Computed values

When a Ga-on-Al substitution in AlZnFe2 in #123 (1 in every 8 substituted) is calculated with GGA-PBEsol, the density of states within about 0.4 eV of the Fermi level is 0.742 states/eV per atom, the spin polarisation near the Fermi level is -56.70 %, the net spin moment of the cell is 32.21 μB and the largest spin moment on one atom is 2.111 μB.